DFT results

YNi₂Si₂ (space group I4/mmm), neutral silicon vacancy, 25-site supercell, all Δμ = 0 relative to the elemental phases
functional: MACE-MPA-0 (machine-learned potential)
defect formation enthalpy ΔHf: 2.96 eV

CoNiSi₄ (space group P4/mmm), neutral cobalt vacancy, 24-site supercell, all Δμ = 0 relative to the elemental phases
functional: vdW-DF
remark: doubtful: it includes the strain energy of another functional's geometry
defect formation enthalpy ΔHf: 2.35 eV

CuGaS₂ (space group Pmn2₁), neutral sulfur vacancy (next to 1 Cu and 3 Ga), 32-site supercell, all Δμ = 0 relative to the elemental phases
functional: DFT-r2SCAN
defect formation enthalpy ΔHf: 2.53 eV

Hg₂MgTe₃ (space group P3m1), neutral oxygen interstitial, 24-site supercell, all Δμ = 0 relative to the elemental phases
functional: MACE-MPA-0 (machine-learned potential)
defect formation enthalpy ΔHf: -1.31 eV

Si₆C₅Ge (space group R3), neutral silicon vacancy (site 1 of 4), 24-site supercell, all Δμ = 0 relative to the elemental phases
functional: PBE+D3
remark: doubtful: it includes the strain energy of another functional's geometry
defect formation enthalpy ΔHf: 5.32 eV

InGa₅As₆ (space group P1), neutral gallium vacancy (site 4 of 5), 24-site supercell, all Δμ = 0 relative to the elemental phases
functional: SevenNet-0+D3(BJ) (machine-learned potential)
defect formation enthalpy ΔHf: 1.99 eV

GaTaC2 (space group R3m), neutral Ta vacancy, 28-atom cell, from the pure elements
functional: DFT-PBE
remark: doubtful
defect formation enthalpy ΔHf: 8.23 eV

ZnTlGaO4 (space group R3m), neutral Ga-on-Tl antisite, 28-atom cell, from the pure elements
functional: SevenNet-l3i5 (machine-learned potential)
defect formation enthalpy ΔHf: -2.44 eV

cubic Laves phase CaNi₂, neutral calcium on the nickel site, calcium-rich, 24 atoms/cell
functional: DFT-PBE
remark: doubtful: it includes the strain energy of another functional's geometry
defect formation enthalpy ΔHf: 2.85 eV

TiSnSe₄ (space group P3̄m1), neutral titanium vacancy, 24-site supercell, all Δμ = 0 relative to the elemental phases
functional: PBE+D3(BJ)
defect formation enthalpy ΔHf: 4.99 eV

InGa₂Al₃N₆ (space group P3m1), neutral aluminum vacancy (site 3 of 3), 36-site supercell, all Δμ = 0 relative to the elemental phases
functional: DFT-PBEsol
defect formation enthalpy ΔHf: 9.03 eV

Ti₂CN (space group P3̄m1), neutral titanium vacancy (next to 3 C and 3 N), 48-site supercell, all Δμ = 0 relative to the elemental phases
functional: DFT (LDA)
remark: doubtful: it includes the strain energy of another functional's geometry
defect formation enthalpy ΔHf: 7.05 eV

NbMoSe₄ (space group P6̄m2), neutral niobium self-interstitial, 24-site supercell, all Δμ = 0 relative to the elemental phases
functional: r2SCAN+D3(BJ)
defect formation enthalpy ΔHf: 0.66 eV

SiGe (space group I-4m2), neutral Si vacancy (next to 2 Ge and 2 Si), 30-atom cell, Si-rich
functional: PET-MAD-S 1.6 (machine-learned potential)
defect formation enthalpy ΔHf: 3.35 eV

Zr₂TiN₃ (space group P3̄m1), neutral zirconium vacancy, 24-site supercell, all Δμ = 0 relative to the elemental phases
functional: WC
remark: doubtful: it includes the strain energy of another functional's geometry
defect formation enthalpy ΔHf: 3.58 eV

GaAl₃B₂N₆ (space group Cm), neutral nitrogen vacancy (site 6 of 6), 36-site supercell, all Δμ = 0 relative to the elemental phases
functional: LAK
remark: doubtful: it includes the strain energy of another functional's geometry
defect formation enthalpy ΔHf: 6.11 eV